Simulation summary

ordered InTe0.25Se0.25S0.5 (space group Cm), 2D slab, layer count 2; vdW-DF-cx (remark: doubtful); electron affinity χ 4.25 eV
Li3N(11-20) surface (space group P6/mmm), 12.6 Å thick film; GGA-PBEsol; VBM depth below vacuum 3.66 eV
AgCuAs2S2 (space group Pmn21), (100) surface, 5.8 Å film; GGA-PBE; electron affinity χ 3.92 eV
Ir2Se3 (space group Pbcn), (010) surface, 6.3 Å film; LAK; electron work function 5.16 eV
cubic Ag2O (space group Pn-3m), (111) surface, 5.4 Å film; BLYP; VBM depth below vacuum 5.12 eV
AlBNSb (space group P3m1), (11-20) surface, 3.4 Å film; vdW-DF-cx; electron affinity χ 3.26 eV
AgO4I(100) surface (space group I-42m), 10.4 Å thick film; HSE; VBM depth below vacuum 7.80 eV
TiSiC2(11-20) surface (space group P63mc), 4.8 Å thick film; RPBE; electron affinity χ 3.69 eV
ordered Sn0.5Si0.5O2 (space group C2221); r²SCAN; calculated minimum vertical band gap 3.719 eV
ordered PbTe0.25S0.75 (space group Pm-3m); LDA; E_form -0.47 eV/atom
Ge2Sn6PO15 (space group Pmm2); HSE; calculated widest band gap in the vicinity of the Fermi level 1.006 eV; calculated gap between the highest occupied and lowest unoccupied levels 1.006 eV; maximum spin magnetic moment on a single atom 0.405 μB
B20 CoSi (space group P213), Zn substituting for Si, 1 in 16; GGA-PBEsol; ΔE_sub 1.53 eV
Ni3Fe (space group I4/mmm); LDA (VWN); DOS near EF (about ±0.4 eV) 1.061 states/eV per atom; degree of spin polarisation around EF -51.84 %; maximum spin magnetic moment on a single atom 2.761 μB [measured: Fe0.25Ni0.75 (Pm-3m): ordered moment 3.1 μB (single crystal, for Fe, 300 K, atomically ordered, neutron scattering)]
Pb3ZrTi2O9 (space group Cm), Cl substituting for O (site 3 of 6), 1 in 18; RPBE (remark: doubtful: it includes the strain energy of another functional's geometry); ΔE_sub 2.80 eV
SrPt3O4 (space group Pm-3n); MACE-MPA-0 (machine-learned potential); mean atomic volume 12.9 A^3/atom
NbMoS4 (space group P-3m1), As_{S} center (site 2 of 4), x_As = 4.17%; GFN1-xTB (tight binding) (remark: doubtful: it relaxed to a cell whose proportions differ from the given one's by over 8%); DOS near EF (about ±0.4 eV) 0.578 states/eV per atom
SnHfO4(100) surface (space group Cmmm), 10.2 Å thick film; r²SCAN; mean nearest-neighbour distance 2.016 Å; extent of the slab's atomic coordinates along the surface normal 9.315 Å; shortest interatomic distance d_min 1.957 Å
body-centered cubic Mo(110) surface, 19.8 Å thick film; GGA-PBE (remark: doubtful: it includes the strain energy of another functional's geometry); surface energy γ 3.02 J m-2 [measured: Mo (bcc, Im-3m): mean surface energy 2.2 J/m²]
RuTe2(001) surface (space group Pa-3), 6.4 Å thick film; GGA-PBEsol; VBM depth below vacuum 4.81 eV
Ge2SiC (space group R3m), Sb_{Si} center, sublattice concentration 1/7; r²SCAN; DOS near EF (about ±0.4 eV) 0.153 states/eV per atom
MgGeN2(10-10) surface (space group R-3m), 5.1 Å thick film; revTPSS; electron work function 3.46 eV
ordered Na0.5Li0.5Se0.25S0.75 (space group P3m1); GGA-PBE; mean atomic volume 20.5 A^3/atom
RuIr5(100) surface (space group C2/m), 6.6 Å thick film; LDA; mean nearest-neighbour distance 2.629 Å; extent of the slab's atomic coordinates along the surface normal 4.270 Å; shortest interatomic distance d_min 2.619 Å
NaLiNb2O6 (space group R3), neutral O vacancy (3-fold site), 40-atom cell, from the pure elements; MACE-MPA-0 (machine-learned potential); ΔEf 4.42 eV
Ge2SbScSe5 (space group P3m1), sheet, 1 layer; r2SCAN+rVV10 (remark: doubtful); VBM depth below vacuum 5.00 eV
Ta2C(001) surface (space group Pbcn), 10.7 Å thick film; RPBE (remark: doubtful: it includes the strain energy of another functional's geometry); surface energy γ 3.40 J m-2
ordered Ge1.5Si1.5N4 (space group Pm), C_{N} center (site 4 of 8), sublattice concentration 1/16; GGA-PBEsol; total magnetization of the cell 1 μB; maximum spin magnetic moment on a single atom 0.411 μB
Li2Pt(11-20) surface (space group P6/mmm), 12.5 Å thick film; PET-MAD-S 1.6 (machine-learned potential); surface energy γ 0.92 J m-2
GdCuAs2 (space group P4/nmm); r²SCAN (remark: doubtful); degree of spin polarisation around EF 1.07 %
AuGa, thin (001)-oriented layer, ≈10 Å thick, Ga → Zn substitution at the outermost Ga sites; GGA-PBE (remark: doubtful); DOS near EF (about ±0.2 eV) 0.333 states/eV per atom
LuNi2B2C (space group I4/mmm), V_{C}^× center, 30-atom simulation cell, with respect to the elemental phases; GGA-PBE (remark: doubtful: it includes the strain energy of another functional's geometry); ΔEf 0.65 eV
MnCoP(010) surface (space group Pnma), 5.1 Å thick film; GGA-PBEsol; mean nearest-neighbour distance 2.211 Å; extent of the slab's atomic coordinates along the surface normal 3.523 Å; shortest interatomic distance d_min 2.122 Å